CH<sub>3</sub>CH<sub>2</sub>CH<sub>2</sub>* → CH<sub>3</sub>CH<sub>2</sub>CH* + H* on Ru(10-11) was studied in rev-vdW-DF2, where its C-H distance in the transition state (breaking bond) equals 1.50 Å, its magnitude of the transition state's imaginary frequency (rigid slab) equals 801 cm-1, its net Bader charge on the adsorbate in the transition state equals -0.34 e and its zero-point correction to the forward barrier equals -0.11 eV.